Simulation summary

Within r2SCAN+rVV10, a (111)-oriented rock-salt MgO/BeO superlattice (layers alternately 4 and 2 cation planes thick, unstressed cell, SG P21/m) (remark: not checked against measurements) is found to have an average bond length at the Mg sites of 2.077 Å, a min. Mg bond length of 2.016 Å, an effective co-ordination number of magnesium of 5.9, a Δr_max(Mg) from the ideal site of 0.50 Å, an average bond length at the Be sites of 1.653 Å and a min. Be bond length of 1.557 Å.

rock-salt MgO with 2 Ge for Mg and 2 Mg vacancies per 16 formula units (most stable configuration found, cell and ions fully relaxed, P4mm symmetry) was studied in r2SCAN+rVV10 (remark: not checked against measurements), where its average bond length at the Mg sites equals 2.086 Å, its min. Mg bond length equals 1.975 Å, its effective co-ordination number of magnesium equals 5.8, its Δr_max(Mg) from the ideal site equals 0.13 Å, its average bond length at the Ge sites equals 1.897 Å and its min. Ge bond length equals 1.861 Å.